Calculated properties

Q: What does RPBE give for interstitial B at the Σ5 (310)[001] symmetric tilt grain boundary in fcc Cu (one B atom per 0.20 nm² of boundary, pulled along its normal at 0 K with the lateral lattice held, 40-site bicrystal 3.6 Å across at its narrowest with boundaries 12 Å apart, strain counted from the clean bicrystal's length, tension positive)?
A: The normal component of stress at 18% extension is 14.3 GPa and the normal component of stress at 18.75% extension is 14.3 GPa.